compound; symmetry; system; theory; remark; result
beta-Ga2O3; C2/m; Al on Ga's site next to Ti on Ga's site, charge +1, on the Ga site with 6 O at 1.94 to 2.07 Å; r²SCAN; such values missed their lab check; "initial-state O 1s binding-energy shift from the perfect crystal (one atom 3.2 Å from the defect's centre, the higher in value of 2 sorts there) 0.98 eV; initial-state O 1s binding-energy shift from the perfect crystal (one atom 3.3 Å from the defect's centre, the lower in value of 2 sorts there) 0.22 eV; initial-state O 1s binding-energy shift from the perfect crystal (one atom 3.3 Å from the defect's centre, the higher in value of 2 sorts there) 0.43 eV"
tetragonal hafnium(IV) silicate; #141; P_Si-H_i pair, defect charge of 0; r²SCAN; such values missed their lab check; "initial-state O 1s binding-energy shift from the perfect crystal (one atom 3.7 Å from the defect's centre, the lower in value of 2 sorts there) -0.06 eV; initial-state O 1s binding-energy shift from the perfect crystal (one atom 3.7 Å from the defect's centre, the higher in value of 2 sorts there) 0.01 eV; initial-state O 1s binding-energy shift from the perfect crystal (one atom 3.8 Å from the defect's centre) -0.06 eV; initial-state O 1s binding-energy shift from the perfect crystal (one atom 4.0 Å from the defect's centre) -0.12 eV"
ordered Hf0.5Zr0.5O2; #7; La_Zr-N_O pair, ferroelectric orthorhombic phase with alternating (001) planes of Hf and Zr, q = +2, at the O site neighboring 2 Hf at 2.04–2.13 Å and 1 Zr at 2.17 Å; r²SCAN; such values missed their lab check; "initial-state O 1s binding-energy shift from the perfect crystal (one atom 2.9 Å from the defect's centre) 0.43 eV; initial-state O 1s binding-energy shift from the perfect crystal (one atom 3.0 Å from the defect's centre) -0.16 eV; initial-state O 1s binding-energy shift from the perfect crystal (one atom 3.3 Å from the defect's centre, the lower in value of 2 sorts there) 0.29 eV; initial-state O 1s binding-energy shift from the perfect crystal (one atom 3.3 Å from the defect's centre, the higher in value of 2 sorts there) 0.49 eV; initial-state O 1s binding-energy shift from the perfect crystal (one atom 3.7 Å from the defect's centre) -0.10 eV; initial-state O 1s binding-energy shift from the perfect crystal (one atom 3.8 Å from the defect's centre, the lower in value of 2 sorts there) 0.28 eV"
baddeleyite-type hafnium(IV) oxide; -; S_O-H_i pair, O site (3 × Hf, 2.04–2.14 Å), q = +3; r²SCAN; such values missed their lab check; "initial-state O 1s binding-energy shift from the perfect crystal (one atom 3.7 Å from the defect's centre) 0.59 eV; initial-state O 1s binding-energy shift from the perfect crystal (one atom 3.8 Å from the defect's centre) 0.61 eV; initial-state O 1s binding-energy shift from the perfect crystal (one atom 4.2 Å from the defect's centre) 0.51 eV; initial-state O 1s binding-energy shift from the perfect crystal (one atom 4.4 Å from the defect's centre) 0.45 eV; initial-state O 1s binding-energy shift from the perfect crystal (one atom 5.3 Å from the defect's centre) 0.85 eV"
corundum (aluminum(III) oxide); -; Ge_Al-La_Al pair, defect charge of -1; r²SCAN; such values missed their lab check; "initial-state O 1s binding-energy shift from the perfect crystal (one atom 3.0 Å from the defect's centre) -0.84 eV; initial-state O 1s binding-energy shift from the perfect crystal (one atom 3.5 Å from the defect's centre) -0.67 eV; initial-state O 1s binding-energy shift from the perfect crystal (mean over 2 atoms 3.6 Å from the defect's centre) -0.78 eV; initial-state O 1s binding-energy shift from the perfect crystal (one atom 4.1 Å from the defect's centre) -0.73 eV"